Simulation summary

Y_Ga at the 180° (11-20) domain wall in wurtzite GaN (armchair inversion domain wall, charge state q = 0, areal defect density 1/(114 Å²), flat-wall motion) was studied in PBEsol on r2SCAN+rVV10 geometries (remark: not checked against measurements), where its barrier to the wall stepping through the defect in the more favourable direction equals 1.910 eV, its ΔE‡ of the domain-wall step through the defect, harder direction equals 1.911 eV, its overall activation energy for the domain wall to cross the defect, easier direction equals 2.318 eV, its overall energy barrier for the domain wall to pass the defect, harder direction equals 2.318 eV and its barrier to domain-wall motion in the defect-free reference, same wall area equals 2.176 eV.
Within LAK on r2SCAN geometries, an O atom (bonded to 1 Ga and 3 Zn at 1.94 to 2.06 Å) in amorphous gallium zinc oxide with an atomic Ga:Zn ratio of 1:2 (defect-free quenched configuration #3) (remark: such values missed their lab check; a learned potential made the glass) is found to have an electric quadrupole coupling constant C_Q of the O-17 nucleus of -2.54 MHz.
An In atom (bonded to 6 O; 3.32 Å from the defect) at interstitial H (charge +1; as a hydroxyl; nearest metals In at 2.6 Å, In at 2.6 Å, In at 2.6 Å, In at 2.8 Å and Zn at 2.8 Å) in amorphous indium zinc oxide with an atomic In:Zn ratio of 5:1 was studied in DFT-r2SCAN (remark: such values missed their lab check, which had only other elements; a learned potential made the glass; includes a lasting rearrangement of the glass), where its ¹¹⁵In quadrupolar coupling constant C_Q equals -111 MHz and its electric-field-gradient (EFG) asymmetry η equals 0.52.
Within ωB97X-D3(BJ), the gas-phase abstraction Ti(N(CH3)2)2Cl2 + Cl → Ti(CH3NCH2)(N(CH3)2)Cl2 + HCl is found to have a C–H bond distance (reacting bond, first reactant) of 1.11 Å, a Mayer bond order of the first reactant's reacting carbon–hydrogen bond of 0.95, a Ti Hirshfeld charge (first reactant) of 0.45 e and a q(C) at the reaction center of reactant 1 (Hirshfeld) of -0.05 e.
Within DFT-r2SCAN, ruthenium interfacial diffusion at the coincidence-lattice interface of Rh(111) against Si3N4(0001) in its β phase (25:3 surface unit cells, twist angle 30°, in-plane strain in Si3N4 of 2% and 2%) (remark: this method missed its lab check; an idealized interface; not relaxed in its magnetic state) is found to have an energy change on segregation from the lowest-energy site in bulk Rh (negative if energetically favourable) of -0.07 eV.
one H substituting for O in amorphous In-Ga-Mg oxide (In:Ga:Mg = 1:1:1) (E_F at the CBM, chemical potentials referenced to ½O2 and ½H2) was studied in DFT-r2SCAN (remark: a learned potential made the glass; not checked against measurements), where its site-to-site variation (standard deviation) of ΔH_f for the defect with charge +1 equals 0.34 eV.
NH2 adsorbed on the (10-15) surface of ruthenium precovered with 1.2 dmpd per nm² (1.69 nm² cell, dmpd: 2,4-dimethylpentadienyl) was studied in RPBE//rev-vdW-DF2 (remark: the same calculation in rev-vdW-DF2 missed its lab check on clean surfaces), where its formation energy with NH3(g) and H2(g) as reference states equals -0.67 eV.
A C atom (bonded to 3 H and N) of gaseous methylamine (MeNH2) (isolated molecule) was studied in CCSD(T) with a fixed core hole on r2SCAN+rVV10 geometries, where its C 1s core-level shift with respect to C bound to 4 H atoms in gaseous CH4 equals 0.74 eV.
Within DFT-HSE06, a bismuth-for-sulfur substitution in zinc-blende cadmium sulphide in No. 216 is found to have a Bi–Cd nearest-neighbour bond length for charge 0 of 2.75 Å, a magnitude of the Bi displacement from its lattice site for defect charge 0 of 0.02 Å, a Bi–Cd nearest-neighbour bond length for charge -1 of 2.70 Å and a magnitude of the Bi displacement from its lattice site for defect charge -1 of 0.03 Å.
Within HSE06 ΔSCF, an O atom (bonded to 2 Si at 1.67 Å with an angle of 164°; 2.7 Å from the defect's centre; 2.8 Å into the amorphous SiO2 from the Si/SiO2 interface at the channel's lower face) at interstitial H (charge +1; 2.8 Å into the amorphous SiO2 from the SiO2/Hf0.5Zr0.5O2 interface nearest the channel's lower face) in a stack of film of Hf0.5Zr0.5O2 on SiO2-covered Si(001) (remark: atoms' shifts narrowly missed their lab check; one small model of the interface) is found to have an O 1s chemical shift relative to the same atom in the absence of the defect of 0.41 eV.
Within DD-PBE0 on HSE06 geometries, a titanium–lutetium defect pair (Ti_Hf–Lu_Hf) in m-hafnia (charge +1, spin 1, about C1 symmetry, nucleus: Ti with 7 O at 1.82 to 2.22 Å, part of the defect, 2.08 Å from the atom with the most spin) (remark: not checked against measurements) is found to have a ⁴⁷Ti quadrupolar coupling constant of 24.9 MHz.
polar orthorhombic (Pca21) HfO2 with In on 6.25% of the cation sites and compensating vacancies on 1.56% of the O sites ((001) film, ε_xx = ε_yy = -2%, single SQS cell (Hf30In2O63), lowest unconstrained switching pathway found, 32 f.u. switched) was studied in HSE06 on r2SCAN+rVV10 geometries, where its calculated band gap (at the transition state) equals 5.49 eV.
Within DFT-r2SCAN, an O atom (neighbours Ga at 1.84 Å (which has 4 O), Ga at 1.87 Å (5 O), Ga at 1.89 Å (6 O)) in amorphous indium gallium oxide with an atomic In:Ga ratio of 1:2 (defect-free quenched configuration #6) (remark: not checked against measurements; a learned potential made the glass) is found to have an initial-state ΔBE(O 1s) vs. the O mean in the defect-free film of -0.58 eV.
Within optB86b-vdW on r2SCAN geometries, Sb migration by the vacancy mechanism in TaC in Fm-3m (on C's site, paired with a vacancy of C) (remark: not checked against measurements; activation energies built on it missed their lab check) is found to have a migration energy for three-dimensional diffusion of 3.88 eV and a maximum saddle-point energy of the dopant-moving jumps, with the lowest dopant–vacancy pair as zero of 3.74 eV.
Within r2SCAN+rVV10, a surface Si atom (bonded to 3 Si, and to N of the adsorbate; 1.4 Å below the adsorbate-free surface's top heavy atom) beside reacted ZrCp(NMe2)3 (split into C9H17FN2Zr (with F from the slab, on F) and C2H6N (on Si)) on 2×1-reconstructed Si(100) slab with both atoms of every dimer singly F-terminated (surface coverage 0.85 nm⁻²) (remark: other products may be lower) is found to have a smallest bond length d(Si–Si) of 2.38 Å, a length of the longest silicon–silicon bond of 2.42 Å and a bond length between surface Si and adsorbate N of 1.72 Å.
The band of the Si-O stretch of OH bonded to Si (the lower in wavenumber of 2 such; 2 modes per cell) at the reacting site after the step O-Ru(C5H5)* + HCOOH → O-Ru(O2CH)* + CpH (earlier: RuCp2 binds at O-H and loses Cp as CpH) on SiO2(101) (α-cristobalite, 4.9 single silanols/nm²) (slab model with a cell area of 1.6 nm²) was studied in r2SCAN+rVV10 (remark: not checked against measurements; the product may have lower forms), where its IR band intensity per simulation cell (electric field along the surface normal) equals 44 km/mol.